crystal; space group; case; method; remark; result
Ru3IrO8; Immm; dilute point defect N_O; r²SCAN; -; "heat of solution at saturation 0.97 eV; change of volume 0.2 Å³ per solute atom"
scheelite-type calcium selenate; -; point defect Na_Ca, chemical potentials set by the host's decomposition products; r2SCAN with HSE06 band edges; -; "formation energy with Fermi level at valence band top (charge +1) 1.24 eV; formation energy with Fermi level at valence band top (charge 0) 1.85 eV; formation energy with Fermi level at valence band top (charge -1) 3.26 eV"
rhombohedral BiAlO3; R3c; -; r²SCAN; -; "nearest neighbours (Al–O) 1.87 Å; nearest neighbours (Bi–O) 2.29 Å"
Mg4TiN4; P-1; one magnesium and one titanium atom with their lattice sites swapped, charge: 0; r²SCAN; -; energy to exchange two nearby atoms 1.23 eV
wurtzite gallium phosphide; P63mc; point defect S_P, growth conditions giving the lowest defect formation energy; r2SCAN with HSE06 band edges; further charges may be stable; formation energy with Fermi level in mid gap 0.60 eV
PbSnTe2(110) slab; P4/mmm; PbSnTe2-terminated, with PbSnTe2 beneath; r2SCAN+rVV10; -; "outer atoms move out from slab middle (Sn) -0.25 Å; outer atoms move out from slab middle (Pb) -0.14 Å"
BaNiS2; P4/nmm; neutral Ni vacancy, Ni-rich; r²SCAN; -; defect formation energy 1.04 eV
GeSiS3; P21/c; point defect Vac_Si; r2SCAN+rVV10 with HSE06 band edges; further charges may be stable; "unpaired electrons (charge 0) 0.00; unpaired electrons (charge -1) 1; unpaired electrons (charge -2) 0.00; unpaired electrons (charge -4) 0.00"
baddeleyite-type hafnium oxide; -; Ti_Hf-Si_Hf; HSE06; -; "binding energy (positive if they attract) (Fermi level at mid-gap) 0.30 eV; binding energy (positive if they attract) (between neutral defects) 0.30 eV"
Y2IrIn8(001) slab; P4/mmm; YIn-terminated, with 2 In beneath and, on the other side, terminated by 2 In, with YIn beneath; r²SCAN; -; "mean surface energy 0.85 J/m²; mean tensile surface stress averaged over directions 1.6 N/m"
Na2UF6(10-10) slab; P-3; terminated by a half-occupied layer of Na, with 2 F beneath; r2SCAN+U; -; "filled surface states above valence top 0.48 eV; tensile surface stress averaged over directions 0.2 N/m"
ThAu2Si2; I4/mmm; (103) surface, ending in Au over Si; r²SCAN; -; work function 3.94 eV
tripotassium hydrogen diselenate(100) slab; C2/c; K-terminated, with 2 O beneath; r²SCAN; -; surface energy 0.20 J/m²
Sc3Rh4Zn(0001) slab; R-3m; Rh-terminated, with Sc beneath; r²SCAN; -; work function 4.05 eV
SrNi2P2; I4/mmm; dilute Se solute; r²SCAN; "it replaces P; with a chemical potential of -0.56 eV for the replaced atom"; heat of solution from its element -0.55 eV
Sr2CuO2Br; R-3m; point defect Sr_Cu, growth conditions giving the lowest defect formation energy; r2SCAN with HSE06 band edges; -; "formation energy with Fermi level at valence band top (charge +1) 0.36 eV; formation energy with Fermi level at valence band top (charge 0) 3.76 eV; formation energy with Fermi level at valence band top (charge -1) 7.62 eV"